compound  symmetry  method  average volume per atom [A^3/atom]
Hg₂Na₅Rb  Immm  DFT-r2SCAN  35.7
Co₇Fe  Fm-3m  DFT-r2SCAN  11.0